r2SCAN+rVV10 run on F-substituted hexagonal La2O3(0001), initially bare, with 7.5 O per nm² each swapped for 2 F, 1.20 nm² cell (remark: a rebuilt layer, which a real surface needn't reach) finished: mean QTAIM (Bader) atomic charge in the starting surface, surface La subsequently bonded to 3 added F = 2.08 e, mean net atomic charge (Bader) after modification, surface La with 3 added F neighbors = 2.18 e, d_bb(La–O), mean over intact back bonds, before modification, surface La bonded to 3 added F = 2.407 Å, mean La–O back-bond length after modification, intact back bonds of surface La bonded to 3 added F = 2.416 Å
r2SCAN+rVV10 run on F-covered Pd(111) at a coverage of 15.3 F atoms/nm², starting from the clean surface, 0.79 nm² cell (remark: a rebuilt layer, which a real surface needn't reach; its electronic state is in doubt; r2SCAN+rVV10's magnetism here may be an artefact) finished: mean QTAIM (Bader) atomic charge in the starting surface, surface Pd subsequently bonded to 1 added F = -0.01 e, mean net atomic charge (Bader) after modification, surface Pd with 1 added F neighbors = 0.23 e, average backbond length to Pd before the modification for surface Pd bound to 1 of the added F (intact backbonds only) = 2.752 Å, final mean length of surviving Pd–Pd back bonds at surface Pd coordinated by 1 added F = 2.760 Å